{"formula": "TlCeIn2Br6", "sg": "R3", "xc": "r2SCAN+U", "electron density of states mass [m_e]": 27, "effective density of conduction states at 300 K [per cm³]": 3.5e+21, "distance to the next conduction band of its spin [eV]": 0.00, "distance to the conduction bottom of the other spin [eV]": 0.86, "hole density of states mass [m_e]": 18, "effective density of valence states at 300 K [per cm³]": 2e+21}
{"formula": "Cs3PaU2As6", "sg": "C2/m", "xc": "r2SCAN+rVV10", "electron density of states mass [m_e]": 15, "effective density of conduction states at 300 K [per cm³]": 1.4e+21, "distance to the next conduction band of its spin [eV]": 0.00, "hole mass [m_e]": 1.7, "hole density of states mass [m_e]": 3.6, "effective density of valence states at 300 K [per cm³]": 1.7e+20}
{"formula": "NiNpCl6", "sg": "P-31m", "xc": "r2SCAN+U+rVV10", "electron density of states mass [m_e]": 14, "effective density of conduction states at 300 K [per cm³]": 1.3e+21, "distance to the next conduction band of its spin [eV]": 0.19, "hole mass [m_e]": 11, "hole density of states mass [m_e]": 8.1, "effective density of valence states at 300 K [per cm³]": 5.8e+20}
{"formula": "Ca2AuP", "sg": "R-3m", "xc": "r2SCAN+rVV10", "electron density of states mass [m_e]": 0.54, "effective density of conduction states at 300 K [per cm³]": 1e+19, "distance to the next conduction band [eV]": 1.30, "hole mass [m_e]": 2.3, "hole density of states mass [m_e]": 4.0, "effective density of valence states at 300 K [per cm³]": 2e+20}
{"formula": "PtSiS", "sg": "Pca2_1", "xc": "r2SCAN", "electron density of states mass [m_e]": 0.74, "effective density of conduction states at 300 K [per cm³]": 1.6e+19, "distance to the next conduction band [eV]": 0.40, "hole mass [m_e]": 0.46, "hole density of states mass [m_e]": 1.3, "effective density of valence states at 300 K [per cm³]": 3.8e+19}
{"formula": "Sr2UF8", "sg": "C2/m", "xc": "r2SCAN+U", "electron density of states mass [m_e]": 32, "effective density of conduction states at 300 K [per cm³]": 4.6e+21, "distance to the next conduction band of its spin [eV]": 0.11, "hole density of states mass [m_e]": 41, "effective density of valence states at 300 K [per cm³]": 6.6e+21, "distance to the next valence band of its spin [eV]": 0.04}
{"formula": "MgCoMn3O8", "sg": "C2/m", "xc": "r2SCAN+U", "electron density of states mass [m_e]": 0.91, "effective density of conduction states at 300 K [per cm³]": 2.2e+19, "distance to the next conduction band of its spin [eV]": 1.59, "distance to the conduction bottom of the other spin [eV]": 0.62, "hole mass [m_e]": 1.4, "hole density of states mass [m_e]": 0.93}
{"formula": "C13H5F5O2", "sg": "P21", "xc": "r2SCAN+rVV10", "electron density of states mass [m_e]": 12, "effective density of conduction states at 300 K [per cm³]": 1.1e+21, "distance to the next conduction band [eV]": 0.00, "hole mass [m_e]": 10, "hole density of states mass [m_e]": 13, "effective density of valence states at 300 K [per cm³]": 1.2e+21}
{"formula": "Co2Ti3Nb(PO4)6", "sg": "R3", "xc": "r2SCAN+U", "electron density of states mass [m_e]": 17, "effective density of conduction states at 300 K [per cm³]": 1.8e+21, "distance to the next conduction band of its spin [eV]": 0.22, "hole mass [m_e]": 33, "hole density of states mass [m_e]": 12, "effective density of valence states at 300 K [per cm³]": 1.1e+21}
{"formula": "RbCeBr3", "sg": "Pnma", "xc": "r2SCAN+U", "electron density of states mass [m_e]": 6.6, "effective density of conduction states at 300 K [per cm³]": 4.3e+20, "distance to the next conduction band of its spin [eV]": 0.00, "distance to the conduction bottom of the other spin [eV]": 0.12, "hole mass [m_e]": 4.4, "hole density of states mass [m_e]": 2.2}
{"formula": "FeNpO4", "sg": "P2_1/c", "xc": "r2SCAN+U", "electron density of states mass [m_e]": 6.5, "effective density of conduction states at 300 K [per cm³]": 4.1e+20, "distance to the next conduction band of its spin [eV]": 0.06, "hole mass [m_e]": 5.2, "hole density of states mass [m_e]": 12, "effective density of valence states at 300 K [per cm³]": 1.1e+21}
{"formula": "Tl2PbGeS4", "sg": "P2_1/c", "xc": "r2SCAN+rVV10", "electron density of states mass [m_e]": 0.97, "effective density of conduction states at 300 K [per cm³]": 2.4e+19, "distance to the next conduction band [eV]": 0.03, "hole mass [m_e]": 1.5, "hole density of states mass [m_e]": 4.4, "effective density of valence states at 300 K [per cm³]": 2.3e+20}